First-principles data

In_As in the vicinity of the HfO2/InAs(001) (In-terminated) interface, 1.1 Å into the InAs from interface 2, the lower cation-terminated (001) face of InAs against HfO2, at a site bonded to 4 In | DFT-r2SCAN (remark: one site in one model; includes a wider rearrangement of the stack; not converged with the cell's size; the same calculation in HSE06 missed its lab check) | effective electron correlation energy, U_eff, of the defect in charge state +3: -0.75 eV
Ga-vacancy defect near the interface of a pseudomorphically strained Al0.5Ga0.5N epilayer on GaN(0001), in Al0.5Ga0.5N, 1.0 Å from interface 2 (GaN (000-1), N face, against Al0.5Ga0.5N), 4 N neighbours | HISS (remark: one site in one model; the same calculation in HSE06 missed its lab check) | effective electron correlation energy, U_eff, of the defect in charge state -1: 0.61 eV | effective electron correlation energy, U_eff, of the defect in charge state -2: 0.39 eV
Co on Si's site near the interface of pseudomorphic Si0.75Ge0.25 on Si(001), 2.1 Å deep in Si0.75Ge0.25, measured from interface 1, 4-fold coordinated by Si | DFT-r2SCAN (remark: one site in one model) | effective electron correlation energy, U_eff, of the defect in charge state -1: 0.37 eV
interstitial O near the interface of SiO2 on the polar faces of 4H-SiC, 2.2 Å into the 4H-SiC from interface 2, the C face, (000-1), of 4H-SiC against SiO2, bonded to 3 Si at charge +2, bonded to 1 C + 2 Si at charge -2 | DFT-r2SCAN (remark: one site in one model; involves a charge that breaks a bond of the interface's own; the same calculation in HSE06 missed its lab check) | effective electron correlation energy, U_eff, of the defect in charge state -1: 0.24 eV
Ga-vacancy defect near the interface of a pseudomorphically strained Al0.25Ga0.75N epilayer on GaN(0001), 4.2 Å deep on the Al0.25Ga0.75N side of interface 1 with Ga-polar (0001) GaN, 4 N neighbours | DFT-r2SCAN (remark: one site in one model; a broken-symmetry spin state; the same calculation in HSE06 missed its lab check) | effective electron correlation energy, U_eff, of the defect in charge state 0: 0.92 eV
Si on Hf's site near the interface of monoclinic HfO2(001) on amorphous SiO2, site bonded to 7 O atoms, 3.9 Å on the monoclinic HfO2 side of interface 1 | DFT-HSE06 (remark: one site in one model; includes a wider rearrangement of the stack; involves a charge at which the stack's own anions bond to each other; this method missed its lab check) | effective electron correlation energy, U_eff, of the defect in charge state +1: -0.31 eV
interstitial O near the interface of Al2O3 on GaN(0001), 3.2 Å into the GaN from interface 1, the Ga face, (0001), of GaN against Al2O3, bonded to 4 Ga at charge +2, bonded to 2 Ga + 1 N at charge 0 | DFT-HSE06 (remark: one site in one model; includes a wider rearrangement of the stack; the defect moves or rebonds away from this site; this method missed its lab check) | effective electron correlation energy, U_eff, of the defect in charge state +1: -0.21 eV
H interstitial in the interfacial region of amorphous SiO2 on the (-201) surface of β-Ga2O3, within amorphous SiO2, 1.5 Å off interface 2, attached to 1 O in charge state q = +1, to 1 Ga in charge state q = -1 | TASK (remark: one site in one model; the H stays a proton, with its electrons on the stack's own atoms; the same calculation in HSE06 missed its lab check) | effective electron correlation energy, U_eff, of the defect in charge state 0: -1.93 eV
interstitial H atom in the vicinity of the a-Y2O3/a-SiO2 interface, within amorphous SiO2, 3.9 Å off interface 1, attached to 1 O in charge state q = +1, to 1 Si in charge state q = -1 | HISS (remark: one site in one model; its depth differs with its charge; the same calculation in HSE06 missed its lab check) | effective electron correlation energy, U_eff, of the defect in charge state 0: -1.48 eV
interstitial O atom in the vicinity of the a-ZrO2/a-Al2O3 interface, 4.4 Å past interface 2 into the amorphous ZrO2, for q = +2 bound to 2 O + 1 Zr, for q = -2 bound to 3 Zr | HISS (remark: one site in one model; the same calculation in HSE06 missed its lab check) | effective electron correlation energy, U_eff, of the defect in charge state +1: 1.08 eV | effective electron correlation energy, U_eff, of the defect in charge state 0: 0.64 eV
a Ge vacancy near the interface of pseudomorphic Ge on Si(001), 2.2 Å into the Ge from interface 1, at a site bonded to 4 Ge | DFT-HSE06 (remark: one site in one model; this method missed its lab check) | effective electron correlation energy, U_eff, of the defect in charge state -1: 0.25 eV